Computed values

| Crystal | Case | Functional | Remark | Share of the assigned vibration in the band [%] |
|---|---|---|---|---|
| hydroxylated (101) face of α-cristobalite SiO2 with 4.9 OH nm⁻² present as single silanols | band of the bend of OH bonded to Si (the highest in wavenumber of 3 such; one mode per cell) at the reacting site after the step O-H* + SiPh(OMe)3 → O-SiPh(OMe)2* + MeOH, supercell cross-section 1.6 nm² | r2SCAN+rVV10 | the product may have lower forms | 79 |